KCaSb (P4/nmm)
functional: r2SCAN+rVV10
cell volume per atom: 38.4 Å³/atom